Computed values

| Formula | Symmetry | Theory | Result |
|---|---|---|---|
| RbAg2(CO3)2 | P-1 | r2SCAN | field gradient Vzz (Rb) -7.75 ×10²¹ V/m²; field gradient's asymmetry (Rb) 0.75; quadrupole coupling size (Rb) 25.0 MHz; highest NQR line (Rb) 13.6 MHz; field gradient Vzz (Ag) -7.24 ×10²¹ V/m²; field gradient's asymmetry (Ag) 0.56 |
| Br6NaRbSr2 | R3 | r²SCAN+rVV10 | field gradient Vzz (Rb) 2.75 ×10²¹ V/m²; field gradient's asymmetry (Rb) 0.00; quadrupole coupling size (Rb) 8.87 MHz; highest NQR line (Rb) 4.44 MHz; field gradient Vzz (Na) 0.073 ×10²¹ V/m²; field gradient's asymmetry (Na) 0.00 |
| MoMnGaC | P63mc | r2SCAN | field gradient Vzz (Mo) 0.72 ×10²¹ V/m²; field gradient's asymmetry (Mo) 0.00; quadrupole coupling size (Mo) 0.382 MHz; highest NQR line (Mo) 0.114 MHz; field gradient Vzz (Mn) -0.48 ×10²¹ V/m²; field gradient's asymmetry (Mn) 0.00 |
| Cl6CsNaSe | P312 | r²SCAN+rVV10 | field gradient Vzz (Cs) -5.80 ×10²¹ V/m²; field gradient's asymmetry (Cs) 0.00; quadrupole coupling size (Cs) 0.481 MHz; highest NQR line (Cs) 0.103 MHz; field gradient Vzz (Na) 0.40 ×10²¹ V/m²; field gradient's asymmetry (Na) 0.00 |
| CGeNZr3 | P-3m1 | r2SCAN | field gradient Vzz (Ge) -20.8 ×10²¹ V/m²; field gradient's asymmetry (Ge) 0.00; quadrupole coupling size (Ge) 98.5 MHz; highest NQR line (Ge) 16.4 MHz; field gradient Vzz (C) 0.40 ×10²¹ V/m²; field gradient's asymmetry (C) 0.00 |
| Pa2SeCl8 | C2/m | r²SCAN+rVV10 | field gradient Vzz (Pa) -25.7 ×10²¹ V/m²; field gradient's asymmetry (Pa) 0.58; field gradient Vzz (Se) 4.25 ×10²¹ V/m²; field gradient's asymmetry (Se) 0.13 |
| C18H12N2NiO4 | C2/m | r²SCAN+rVV10 | field gradient Vzz (Ni) -4.70 ×10²¹ V/m²; field gradient's asymmetry (Ni) 0.27; quadrupole coupling size (Ni) 18.4 MHz; highest NQR line (Ni) 9.32 MHz |
| Au2Sr2Zn | C2/m | r2SCAN | field gradient Vzz (Zn) 2.79 ×10²¹ V/m²; field gradient's asymmetry (Zn) 0.65; quadrupole coupling size (Zn) 8.23 MHz; highest NQR line (Zn) 2.31 MHz |
| Au2CaMg4 | P42/mnm | r2SCAN | field gradient Vzz (Ca) 0.55 ×10²¹ V/m²; field gradient's asymmetry (Ca) 0.06; quadrupole coupling size (Ca) 0.547 MHz; highest NQR line (Ca) 0.117 MHz; field gradient Vzz (Mg) 1.20 ×10²¹ V/m²; field gradient's asymmetry (Mg) 0.54 |
| Sc4ZnZr | P4/mmm | r2SCAN | field gradient Vzz (Zr) 2.74 ×10²¹ V/m²; field gradient's asymmetry (Zr) 0.00; quadrupole coupling size (Zr) 11.7 MHz; highest NQR line (Zr) 3.50 MHz; field gradient Vzz (Zn) 0.10 ×10²¹ V/m²; field gradient's asymmetry (Zn) 0.00 |
| LaMgCu2Si2 | P-3m1 | r2SCAN | field gradient Vzz (La) -0.29 ×10²¹ V/m²; field gradient's asymmetry (La) 0.00; quadrupole coupling size (La) 1.44 MHz; highest NQR line (La) 0.309 MHz; field gradient Vzz (Mg) 0.08 ×10²¹ V/m²; field gradient's asymmetry (Mg) 0.00 |
| BMoV | Pnma | r2SCAN | field gradient Vzz (V) -0.91 ×10²¹ V/m²; field gradient's asymmetry (V) 0.29; quadrupole coupling size (V) 1.15 MHz; highest NQR line (V) 0.244 MHz; field gradient Vzz (Mo) 2.40 ×10²¹ V/m²; field gradient's asymmetry (Mo) 0.74 |